DFT results

Task: estimate the r2SCAN result for B2Al5As4Bi3 in R3m.
Answer: volume 23.8 Å³ per atom

Q: What does PBEsol give for Mo5Pd in No. 123?
A: The volume is 15.3 Å³ per atom.

Task: estimate the MACE-MPA-0 (machine-learned potential) result for ZrCoZn5 in No. 123.
Answer: volume 16.3 Å³ per atom

Q: What does r2SCAN+rVV10 give for ZrSn2S6 in P-31m?
A: The volume is 23.4 Å³ per atom.